Computed values

r2SCAN+rVV10 run on wurtzite GaN with 4.17% Be and 4.17% Ti on the cation sublattice, fully relaxed, single Ga44Be2Ti2N48 SQS (remark: the same calculation in HSE06 missed its lab check) finished: calculated energy gap (counting any defect levels) = 2.5 eV
LDA run on perovskite-phase SrTiO3 with Hf occupying 1 of the Ti sites in 4 formula units, pseudomorphic (001) film on SrRuO3, P1 symmetry (remark: not checked against measurements; functionals give different space groups; for one orientation of the dopants) finished: calculated energy gap = 2.1 eV
HSE06 on r2SCAN+rVV10 geometries run on zinc blende Al0.75Sc0.25N doped with 12.5% B on the cation sites, fully relaxed, single Al30Sc12B6N48 SQS (remark: this method missed its lab check) finished: calculated energy gap (counting any defect levels) = 3.2 eV
HSE06 on r2SCAN+rVV10 geometries run on antipolar orthorhombic (Pbca) ZrO2 with Ge on 12.5% of the cation sites, with the dopants filling adjacent cation planes in turn, normal to the polar phase's b axis, stress-free, Zr28Ge4O64 cell (remark: not checked against measurements) finished: calculated energy gap (counting any defect levels) = 5.2 eV